First-principles data

Q: What does r²SCAN give for HgZr2Ge2Te2 [I4/mmm]?
A: The elastic shear modulus is 26 GPa and the modulus of elasticity is 63 GPa.

Q: What does HSE06 give for RhSb2 [P21/c]?
A: The calculated smallest direct gap is 0.26 eV.